Calculated properties

Br2GaH4N [P1, triclinic] | r²SCAN | volume: 16.9 A^3/atom
Ta2Ga6SnC [R-3m] | PBEsol | volume: 17.2 A^3/atom
H4Li2Mg [Cmmm, orthorhombic] | r²SCAN | volume: 10.2 A^3/atom
SrPb4Be16Ti4O29 [Cm] | r²SCAN | volume: 9.4 A^3/atom